Computed values

We ran DFT-LDA on a 2D sheet of ordered Sn0.5Ge0.5S and found that its electron affinity is 4.08 eV.
When ZrVSi4 (space group F222) is calculated with SCAN, the density of states within about 0.4 eV of the Fermi level is 0.308 states/eV per atom.
We ran DFT (PBE) on the (010) surface of FeSb2 (space group Pnnm) (13.0 Å film) and found that its mean distance to the nearest neighbour is 2.566 Å, its distance between the film's outermost nuclei is 11.85 Å and its shortest distance between two atoms is 2.548 Å.
We ran DFT (PBE) on a substitutional Zn impurity at the Al site (ZnAl) in CaAl2Ge2 (space group P-3m1) (1 out of 12) and found that its lattice constant a is 4.203 Å, its lattice constant c is 7.200 Å, its mean distance from the doped site to its 4 nearest neighbours is 2.602 Å and its change in volume per atom is -0.099 %.